First-principles data

Calculations on SnNa2Cl4F2 (C2/m) with SG4 yield a mean high-frequency relative permittivity of 2.721 and a directionally averaged long-wavelength refractive index of 1.650.